Relaxed structures from a DFT study of HfCp(NMe2)3 adsorbed on bare β-Mo2N(001)

They can include metastable forms and reference structures, such as a clean host or a free molecule. Learned potentials proposed many of the starting structures, and made any amorphous part.

A slab (C11H23HfMo64N35), relaxed in r2SCAN+rVV10 with the first 48 atoms held:
134
Lattice="12.0144 0 0 0 12.0144 0 0 0 30" pbc="T T F"
Mo 3.004 0 5
Mo 9.011 0 5
Mo 0 3.004 5
Mo 6.007 3.004 5
Mo 3.004 6.007 5
Mo 9.011 6.007 5
Mo 0 9.011 5
Mo 6.007 9.011 5
N 4.505 1.502 5.111
N 10.513 1.502 5.111
N 1.502 4.505 5.111
N 7.509 4.505 5.111
N 4.505 7.509 5.111
N 10.513 7.509 5.111
N 1.502 10.513 5.111
N 7.509 10.513 5.111
Mo 0 0 5.221
Mo 6.007 0 5.221
Mo 3.004 3.004 5.221
Mo 9.011 3.004 5.221
Mo 0 6.007 5.221
Mo 6.007 6.007 5.221
Mo 3.004 9.011 5.221
Mo 9.011 9.011 5.221
Mo 1.502 1.502 6.975
Mo 7.509 1.502 6.975
Mo 4.505 4.505 6.975
Mo 10.513 4.505 6.975
Mo 1.502 7.509 6.975
Mo 7.509 7.509 6.975
Mo 4.505 10.513 6.975
Mo 10.513 10.513 6.975
N 3.004 0 7.085
N 9.011 0 7.085
N 0 3.004 7.085
N 6.007 3.004 7.085
N 3.004 6.007 7.085
N 9.011 6.007 7.085
N 0 9.011 7.085
N 6.007 9.011 7.085
Mo 4.505 1.502 7.196
Mo 10.513 1.502 7.196
Mo 1.502 4.505 7.196
Mo 7.509 4.505 7.196
Mo 4.505 7.509 7.196
Mo 10.513 7.509 7.196
Mo 1.502 10.513 7.196
Mo 7.509 10.513 7.196
N 1.534 1.54 9.043
N 1.498 7.511 9.03
N 4.49 10.51 9.042
N 7.511 1.506 9.058
N 4.492 4.48 9.07
N 10.531 4.503 9.075
N 7.496 7.497 9.078
N 10.518 10.533 9.067
Mo 6.009 11.995 9.13
Mo 0.029 0.037 9.15
Mo 9.028 2.998 9.185
Mo 0.007 6.024 9.174
Mo 5.973 5.962 9.189
Mo 2.986 9.018 9.152
Mo 9.005 9.008 9.168
Mo 2.987 0.022 9.321
Mo 9.008 0.005 9.293
Mo 3.005 3.023 9.328
Mo 6.017 3.018 9.318
Mo 12.01 2.978 9.332
Mo 3.019 6.007 9.275
Mo 9.019 6.015 9.297
Mo 11.986 9.008 9.274
Mo 6.049 9.053 9.277
Mo 1.496 10.469 10.945
Mo 7.523 10.499 10.945
Mo 7.504 1.542 11.041
Mo 10.502 1.5 10.955
Mo 7.526 4.506 10.958
Mo 4.471 7.51 10.96
Mo 10.495 7.517 10.967
Mo 4.518 10.55 11.031
Mo 10.482 10.452 11.042
Mo 4.562 1.467 11.07
Mo 10.456 4.488 11.057
Mo 1.514 7.455 11.06
Mo 7.553 7.554 11.059
Mo 1.378 1.397 11.153
Mo 1.568 4.586 11.2
Mo 4.473 4.726 11.239
N 6.08 11.98 11.248
N 6.149 6.036 11.329
N 11.892 6.026 11.305
N 3.006 9.041 11.279
N 11.943 11.93 11.268
N 3.017 2.973 11.421
N 9.004 2.984 11.387
N 9.006 9.019 11.394
C 2.289 6.229 12.74
C 3.764 6.261 12.75
H 4.301 7.242 12.968
H 1.712 7.167 13.066
H 10.899 1.413 13.216
H 3.916 11.329 13.191
N 4.739 1.259 13.313
N 1.012 1.384 13.388
H 6.86 1.383 13.448
H 11.689 3.021 13.389
C 1.86 5.014 13.447
C 4.254 5.095 13.482
H 5.989 2.94 13.579
H 5.668 11.38 13.573
C 11.734 1.979 13.706
Hf 2.925 2.381 13.655
H 0.18 11.462 13.657
H 1.945 11.523 13.729
C 4.703 11.869 13.747
C 5.952 1.885 13.85
C 1.034 0.044 14.002
H 0.912 5.048 13.98
H 5.198 5.155 14.015
C 3.071 4.486 14.171
H 11.504 1.906 14.778
H 4.45 11.763 14.805
H 6.016 1.79 14.94
H 0.996 0.116 15.094
H 3.057 4.668 15.252
H 1.226 3.022 15.552
N 3.016 1.885 15.669
H 4.774 0.914 16.309
C 1.87 2.525 16.289
C 3.864 1.358 16.708
H 1.236 1.81 16.836
H 2.174 3.309 17.001
H 3.352 0.584 17.304
H 4.171 2.146 17.415

A slab (C11H23HfMo64N35), relaxed in r2SCAN+rVV10 with the first 48 atoms held:
134
Lattice="12.0144 0 0 0 12.0144 0 0 0 30" pbc="T T F"
Mo 3.004 0 5
Mo 9.011 0 5
Mo 0 3.004 5
Mo 6.007 3.004 5
Mo 3.004 6.007 5
Mo 9.011 6.007 5
Mo 0 9.011 5
Mo 6.007 9.011 5
N 4.505 1.502 5.111
N 10.513 1.502 5.111
N 1.502 4.505 5.111
N 7.509 4.505 5.111
N 4.505 7.509 5.111
N 10.513 7.509 5.111
N 1.502 10.513 5.111
N 7.509 10.513 5.111
Mo 0 0 5.221
Mo 6.007 0 5.221
Mo 3.004 3.004 5.221
Mo 9.011 3.004 5.221
Mo 0 6.007 5.221
Mo 6.007 6.007 5.221
Mo 3.004 9.011 5.221
Mo 9.011 9.011 5.221
Mo 1.502 1.502 6.975
Mo 7.509 1.502 6.975
Mo 4.505 4.505 6.975
Mo 10.513 4.505 6.975
Mo 1.502 7.509 6.975
Mo 7.509 7.509 6.975
Mo 4.505 10.513 6.975
Mo 10.513 10.513 6.975
N 3.004 0 7.085
N 9.011 0 7.085
N 0 3.004 7.085
N 6.007 3.004 7.085
N 3.004 6.007 7.085
N 9.011 6.007 7.085
N 0 9.011 7.085
N 6.007 9.011 7.085
Mo 4.505 1.502 7.196
Mo 10.513 1.502 7.196
Mo 1.502 4.505 7.196
Mo 7.509 4.505 7.196
Mo 4.505 7.509 7.196
Mo 10.513 7.509 7.196
Mo 1.502 10.513 7.196
Mo 7.509 10.513 7.196
N 1.531 1.537 9.034
N 7.511 1.504 9.049
N 1.496 7.51 9.028
N 4.486 10.509 9.049
Mo 0.026 0.033 9.14
N 4.492 4.48 9.076
N 10.528 4.501 9.075
N 7.497 7.498 9.077
N 10.517 10.529 9.066
Mo 6.009 11.996 9.122
Mo 9.028 2.998 9.185
Mo 0 6.02 9.161
Mo 5.975 5.962 9.191
Mo 2.982 9.014 9.167
Mo 9.005 9.009 9.17
Mo 2.989 0.022 9.321
Mo 9.013 0.011 9.293
Mo -0.001 2.975 9.332
Mo 3.002 3.016 9.336
Mo 6.017 3.015 9.319
Mo 3.018 6.006 9.277
Mo 9.015 6.014 9.297
Mo 6.049 9.048 9.274
Mo 11.989 9.009 9.277
Mo 1.493 10.49 10.949
Mo 7.519 10.498 10.945
Mo 7.512 1.541 11.044
Mo 10.507 1.501 10.956
Mo 7.528 4.512 10.955
Mo 4.476 7.496 10.965
Mo 10.492 7.515 10.965
Mo 4.517 10.521 11.027
Mo 10.477 10.457 11.042
Mo 4.593 1.469 11.072
Mo 10.462 4.48 11.058
Mo 1.539 7.482 11.056
Mo 7.55 7.558 11.059
Mo 1.415 1.411 11.152
Mo 1.552 4.606 11.188
N 6.075 11.97 11.237
Mo 4.452 4.707 11.251
N 6.142 6.026 11.33
N 11.895 6.038 11.285
N 3.011 9.047 11.305
N 11.945 11.953 11.252
N 3.012 2.977 11.427
N 9.01 2.983 11.385
N 9.006 9.021 11.395
C 2.275 6.249 12.739
C 3.75 6.244 12.758
H 4.306 7.209 12.986
H 1.712 7.198 13.059
H 7.061 1.369 13.25
H 1.985 11.293 13.249
N 4.928 1.376 13.33
N 1.204 1.245 13.382
H 11.095 1.385 13.416
H 6.282 2.998 13.404
C 1.808 5.042 13.423
C 4.203 5.061 13.499
H 11.964 2.926 13.62
H 0.255 11.379 13.644
H 5.755 11.448 13.589
H 3.981 11.508 13.575
C 6.215 1.952 13.701
Hf 3.03 2.371 13.66
C 1.227 11.853 13.819
C 4.882 0.019 13.904
C 11.986 1.867 13.875
H 0.848 5.079 13.93
H 5.133 5.113 14.059
C 2.984 4.482 14.168
H 6.406 1.863 14.778
H 1.481 11.745 14.876
H 4.862 0.06 14.999
H 11.871 1.751 14.959
H 2.941 4.667 15.248
H 4.787 3.019 15.583
N 2.987 1.902 15.682
H 1.191 0.996 16.311
C 4.146 2.507 16.311
C 2.123 1.387 16.714
H 4.774 1.769 16.835
H 3.855 3.273 17.047
H 2.601 0.577 17.289
H 1.857 2.172 17.441

A slab (C11H23HfMo64N35), relaxed in rev-vdW-DF2 with the first 48 atoms held:
134
Lattice="12.0456 0 0 0 12.0456 0 0 0 30.078" pbc="T T F"
Mo 3.012 0 5.013
Mo 9.034 0 5.013
Mo 0 3.012 5.013
Mo 6.023 3.012 5.013
Mo 3.012 6.023 5.013
Mo 9.034 6.023 5.013
Mo 0 9.034 5.013
Mo 6.023 9.034 5.013
N 4.517 1.506 5.124
N 10.54 1.506 5.124
N 1.506 4.517 5.124
N 7.529 4.517 5.124
N 4.517 7.529 5.124
N 10.54 7.529 5.124
N 1.506 10.54 5.124
N 7.529 10.54 5.124
Mo 0 0 5.235
Mo 6.023 0 5.235
Mo 3.012 3.012 5.235
Mo 9.034 3.012 5.235
Mo 0 6.023 5.235
Mo 6.023 6.023 5.235
Mo 3.012 9.034 5.235
Mo 9.034 9.034 5.235
Mo 1.506 1.506 6.993
Mo 7.529 1.506 6.993
Mo 4.517 4.517 6.993
Mo 10.54 4.517 6.993
Mo 1.506 7.529 6.993
Mo 7.529 7.529 6.993
Mo 4.517 10.54 6.993
Mo 10.54 10.54 6.993
N 3.012 0 7.103
N 9.034 0 7.103
N 0 3.012 7.103
N 6.023 3.012 7.103
N 3.012 6.023 7.103
N 9.034 6.023 7.103
N 0 9.034 7.103
N 6.023 9.034 7.103
Mo 4.517 1.506 7.215
Mo 10.54 1.506 7.215
Mo 1.506 4.517 7.215
Mo 7.529 4.517 7.215
Mo 4.517 7.529 7.215
Mo 10.54 7.529 7.215
Mo 1.506 10.54 7.215
Mo 7.529 10.54 7.215
N 1.533 1.539 9.07
N 7.529 1.511 9.083
N 4.503 4.492 9.095
N 10.555 4.514 9.099
N 1.501 7.529 9.055
N 7.517 7.518 9.101
N 4.503 10.54 9.071
N 10.542 10.556 9.091
Mo 0.025 0.031 9.171
Mo 9.049 3.007 9.207
Mo 0.006 6.033 9.198
Mo 5.993 5.983 9.209
Mo 2.996 9.036 9.18
Mo 9.029 9.03 9.191
Mo 6.024 12.033 9.159
Mo 2.997 0.023 9.339
Mo 9.032 0.004 9.31
Mo 0.001 2.993 9.344
Mo 6.026 3.025 9.336
Mo 3.026 6.02 9.293
Mo 9.041 6.029 9.317
Mo 12.022 9.034 9.295
Mo 6.06 9.07 9.294
Mo 3.011 3.027 9.355
Mo 10.528 1.504 10.989
Mo 7.549 4.514 10.998
Mo 4.488 7.526 10.999
Mo 10.522 7.54 11.008
Mo 1.498 10.504 10.982
Mo 7.541 10.526 10.984
Mo 4.575 1.466 11.117
Mo 7.53 1.537 11.073
Mo 10.49 4.5 11.089
Mo 1.526 7.487 11.089
Mo 7.572 7.572 11.091
Mo 10.507 10.485 11.075
Mo 4.525 10.564 11.062
Mo 1.392 1.41 11.188
Mo 1.565 4.605 11.235
Mo 4.484 4.719 11.261
N 6.157 6.045 11.345
N 11.93 6.046 11.327
N 3.012 9.063 11.311
N 6.089 12.008 11.277
N 11.979 11.969 11.287
N 3.023 2.989 11.448
N 9.031 2.991 11.404
N 9.029 9.043 11.413
C 2.295 6.246 12.773
C 3.774 6.271 12.777
H 4.322 7.258 13.003
H 1.718 7.195 13.098
H 10.929 1.423 13.243
H 3.94 11.354 13.261
N 4.77 1.261 13.372
N 1.021 1.377 13.423
H 11.737 3.034 13.433
H 6.902 1.397 13.482
C 1.861 5.04 13.494
C 4.258 5.109 13.522
H 6.018 2.959 13.625
H 5.712 11.404 13.606
C 11.774 1.981 13.745
Hf 2.941 2.377 13.689
H 0.169 11.482 13.693
H 1.948 11.527 13.741
C 4.744 11.896 13.805
C 5.989 1.897 13.898
C 1.038 0.029 14.032
H 0.904 5.068 14.027
H 5.214 5.158 14.051
C 3.072 4.502 14.207
H 11.538 1.899 14.824
H 4.519 11.787 14.878
H 6.068 1.799 14.996
H 1.016 0.097 15.134
H 3.066 4.656 15.301
H 1.185 3.035 15.633
N 2.997 1.914 15.726
H 4.783 0.956 16.346
C 1.851 2.545 16.363
C 3.867 1.395 16.756
H 1.232 1.818 16.931
H 2.163 3.338 17.076
H 3.366 0.611 17.365
H 4.177 2.193 17.465

A slab (C11H23HfMo64N35), relaxed in vdW-DF2 with the first 48 atoms held:
134
Lattice="12.3616 0 0 0 12.3616 0 0 0 30.867" pbc="T T F"
Mo 3.091 0 5.144
Mo 9.271 0 5.144
Mo 0 3.091 5.144
Mo 6.181 3.091 5.144
Mo 3.091 6.181 5.144
Mo 9.271 6.181 5.144
Mo 0 9.271 5.144
Mo 6.181 9.271 5.144
N 4.635 1.545 5.259
N 10.817 1.545 5.259
N 1.545 4.635 5.259
N 7.726 4.635 5.259
N 4.635 7.726 5.259
N 10.817 7.726 5.259
N 1.545 10.817 5.259
N 7.726 10.817 5.259
Mo 0 0 5.372
Mo 6.181 0 5.372
Mo 3.091 3.091 5.372
Mo 9.271 3.091 5.372
Mo 0 6.181 5.372
Mo 6.181 6.181 5.372
Mo 3.091 9.271 5.372
Mo 9.271 9.271 5.372
Mo 1.545 1.545 7.177
Mo 7.726 1.545 7.177
Mo 4.635 4.635 7.177
Mo 10.817 4.635 7.177
Mo 1.545 7.726 7.177
Mo 7.726 7.726 7.177
Mo 4.635 10.817 7.177
Mo 10.817 10.817 7.177
N 3.091 0 7.29
N 9.271 0 7.29
N 0 3.091 7.29
N 6.181 3.091 7.29
N 3.091 6.181 7.29
N 9.271 6.181 7.29
N 0 9.271 7.29
N 6.181 9.271 7.29
Mo 4.635 1.545 7.404
Mo 10.817 1.545 7.404
Mo 1.545 4.635 7.404
Mo 7.726 4.635 7.404
Mo 4.635 7.726 7.404
Mo 10.817 7.726 7.404
Mo 1.545 10.817 7.404
Mo 7.726 10.817 7.404
N 1.592 1.598 9.342
N 7.72 1.554 9.336
N 4.615 4.597 9.348
N 1.538 7.724 9.295
N 4.612 10.817 9.322
N 10.826 10.838 9.346
Mo 0.039 0.04 9.44
Mo 9.294 3.09 9.449
N 10.839 4.629 9.351
Mo 0 6.19 9.432
N 7.707 7.708 9.352
Mo 3.069 9.27 9.426
Mo 9.261 9.264 9.435
Mo 6.179 12.35 9.411
Mo 6.138 6.13 9.458
Mo 3.072 0.032 9.638
Mo -0.001 3.053 9.649
Mo 6.184 3.104 9.64
Mo 3.106 6.178 9.568
Mo 9.279 6.19 9.598
Mo 6.233 9.319 9.571
Mo 12.328 9.262 9.574
Mo 9.266 12.358 9.589
Mo 3.111 3.119 9.694
Mo 10.79 1.534 11.28
Mo 7.742 4.64 11.299
Mo 4.61 7.73 11.29
Mo 10.799 7.722 11.309
Mo 1.54 10.775 11.277
Mo 7.733 10.804 11.29
Mo 7.737 1.585 11.373
Mo 10.742 4.591 11.396
Mo 1.597 7.705 11.378
Mo 7.785 7.785 11.395
Mo 10.784 10.748 11.381
Mo 4.654 10.838 11.355
Mo 1.395 1.409 11.529
Mo 4.704 1.512 11.456
Mo 1.601 4.752 11.54
Mo 4.584 4.873 11.596
N 6.335 6.211 11.644
N 12.233 6.209 11.599
N 3.104 9.318 11.617
N 6.258 12.323 11.592
N 12.266 12.26 11.628
N 9.262 3.056 11.723
N 9.269 9.286 11.723
N 3.087 3.041 11.844
C 2.36 6.462 13.178
C 3.846 6.462 13.194
H 4.398 7.42 13.394
H 1.8 7.407 13.454
H 11.332 1.554 13.803
C 1.896 5.247 13.847
H 4.156 11.721 13.849
N 1.111 1.395 13.861
N 4.929 1.352 13.851
H 7.062 1.592 13.939
C 4.309 5.268 13.897
H 12.187 3.1 13.986
H 5.92 11.823 14.032
H 6.134 3.098 14.097
Hf 3.048 2.419 14.152
H 0.23 11.823 14.158
H 1.997 11.829 14.168
C 12.199 2.051 14.276
C 4.971 12.289 14.31
C 6.148 2.044 14.366
H 0.938 5.262 14.359
H 5.248 5.292 14.441
C 1.112 0.027 14.476
C 3.095 4.623 14.543
H 12.044 1.97 15.358
H 4.858 12.205 15.393
H 6.233 1.953 15.456
H 1.113 0.097 15.569
H 3.079 4.797 15.628
N 3.057 2.087 16.25
H 1.246 3.229 16.257
H 4.867 1.129 16.824
C 1.93 2.736 16.95
C 3.971 1.555 17.266
H 1.343 2.012 17.536
H 2.287 3.511 17.647
H 3.491 0.769 17.873
H 4.293 2.345 17.965
